r²SCAN+rVV10 run on Mg(H2PO4)2·4H2O [P-1, triclinic] finished: calculated Eg^dir = 6.33 eV
r²SCAN run on Ba2MoO3F4 [Cc], at 300 K finished: median mean free path of heat-carrying phonons = 10 nm, median heat-carrier speed = 2.3 km/s, median phonon lifetime (heat-carrying modes) = 4.5 ps
r²SCAN run on Ag3Sc(PO4)2 [C2/m] (remark: has imaginary modes; without LO-TO splitting) finished: top zone-centre optical mode = 1105 cm-1
r²SCAN+rVV10 and r²SCAN run on BaCaMgAsP [Cmc21] (remark: signs depend on the cell's orientation) finished: piezoelectric coefficient d15 = 1.7 pC/N, piezoelectric coefficient d24 = 9.5 pC/N, piezoelectric coefficient d31 = -1.6 pC/N, piezoelectric coefficient d32 = 15.6 pC/N, piezoelectric coefficient d33 = -21.8 pC/N
r²SCAN+rVV10 run on CuTeSeCl [P21/c] (remark: without LO-TO splitting) finished: top zone-centre optical mode = 242 cm-1
HSE06 + SOC run on calcium gallogermanate [C2, monoclinic], hole-type charge carriers (remark: The holes are so heavy that they may hop rather than move in bands, which the calculation assumes) finished: 600 K Seebeck coefficient when doped to 1e+18 carriers per cubic centimeter = 773 μV/K, 600 K Seebeck coefficient when doped to 1e+19 carriers per cubic centimeter = 575 μV/K, 600 K Seebeck coefficient when doped to 1e+20 carriers per cubic centimeter = 376 μV/K, 600 K Seebeck coefficient when doped to 1e+21 carriers per cubic centimeter = 171 μV/K
HSE run on C2H9Ag2N2S3Sb [Pc] finished: high-frequency relative permittivity = 4.55, real part of the refractive index = 2.13, n_max − n_min = 0.312, sub-bandgap reflectance = 0.131, αel = 30.3 Å³ per formula unit
r²SCAN+U run on Ba2La2CoTe2O12 [R-3, rhombohedral] finished: mean onsite force constant of the barium atoms = 100 N/m, mean onsite force constant of the lanthanum atoms = 176 N/m, mean onsite force constant of the cobalt atoms = 155 N/m, mean onsite force constant of the tellurium atoms = 739 N/m, mean onsite force constant of the oxygen atoms = 191 N/m
r²SCAN run on BaCuV2O7 [Pnma], at 300 K finished: force from third-order IFCs as % of that from second-order IFCs at classical thermal displacements = 15, Γ_4ph as a percentage of Γ_total for heat-carrying phonons = 13, percentage of lattice thermal conductivity from wave-like tunnelling = 18
HSE06 + SOC run on IOF3 [P212121], holes finished: 600 K Seebeck coefficient when doped to 1e+18 carriers per cubic centimeter = 642 μV/K, 600 K Seebeck coefficient when doped to 1e+19 carriers per cubic centimeter = 444 μV/K, 600 K Seebeck coefficient when doped to 1e+20 carriers per cubic centimeter = 251 μV/K, 600 K Seebeck coefficient when doped to 1e+21 carriers per cubic centimeter = 96 μV/K
r²SCAN run on V5CAs3 [P63/mcm, hexagonal] finished: heat of formation = -0.51 eV atom⁻¹
r²SCAN run on LiBaBO3 [P21/c, monoclinic] finished: rms displacement u_rms of B along [100] at T = 298 K = 0.087 angstrom, B rms displacement from equilibrium along b, ⟨u_b²⟩^(1/2), at 298 K = 0.081 angstrom, 298 K rms displacement ⟨u_c²⟩^(1/2) of boron atoms = 0.086 angstrom, rms displacement u_rms of O along [100] at T = 298 K = 0.116 angstrom, O rms displacement from equilibrium along b, ⟨u_b²⟩^(1/2), at 298 K = 0.096 angstrom, 298 K rms displacement ⟨u_c²⟩^(1/2) of oxygen atoms = 0.113 angstrom